r²SCAN gives PtAl2 (Fm-3m) (fluorite-type structure, in tension along [110], other stresses relaxed) (remark: past the first instability in r2SCAN) a distance between the Pt-Al neighbours that the load stretches most (at 17.5% tensile strain) of 2.794 Å.